Calculated properties

AlPdLi2 (110) (F-43m, cubic), film thickness 10.8 Å by DFT (PBE) (remark: doubtful) → density of states within about 0.2 eV of the Fermi level 0.389 states/eV per atom
WNbS4 (Cm, monoclinic), two-dimensional crystal, layer count 1 by RPBE → density of states within about 0.2 eV of the Fermi level 0.448 states/eV per atom
AlTi (100) (P4/nmm, tetragonal), film thickness 8.4 Å by DFT (LDA) → density of states within about 0.2 eV of the Fermi level 1.003 states/eV per atom
MnP-type PtSi by DFT (PBE) → density of states within about 0.2 eV of the Fermi level 0.226 states/eV per atom
SnCuS2 (P4mm, tetragonal), two-dimensional crystal, number of layers: 2 by rev-vdW-DF2 (remark: doubtful) → density of states within about 0.2 eV of the Fermi level 0.413 states/eV per atom
ordered PtGe0.5Si0.5 (010) (P2_1/m, monoclinic), film thickness 7.4 Å by RPBE → density of states within about 0.2 eV of the Fermi level 0.384 states/eV per atom
BeGeAs2 (11-20) (R3m, rhombohedral), film thickness 5.7 Å by SCAN → density of states within about 0.2 eV of the Fermi level 0.251 states/eV per atom
Al2AgNi (010) (C2/m, monoclinic), film thickness 8.5 Å by vdW-DF → density of states within about 0.2 eV of the Fermi level 0.549 states/eV per atom